When the point defect Mn_Ga in monoclinic gallia (charge -1, spin 5/2, on the Ga site with 6 O at a mean 2.00 Å, about Cs symmetry, nucleus: Ga with 4 O at 1.80 to 1.87 Å, 3.37 Å from the atom with the most spin, mean of 2 alike) is calculated with PBEsol on HSE06 geometries, the ⁶⁹Ga quadrupole coupling constant is 20.3 MHz and the Voronoi spin population of the atom is 0.009 electrons.

When Al on Ga's site next to Mn on Ga's site in wurtzite GaN in P63mc (charge -1, spin 5/2, about C1 symmetry, nucleus: Ga with 4 N at 1.90 to 1.96 Å, 3.2 Å from the atom with the most spin, mean of 2 alike) is calculated with r2SCAN on HSE06 geometries, the ⁶⁹Ga quadrupole coupling constant is -12.3 MHz and the Voronoi spin population of the atom is 0.011 electrons.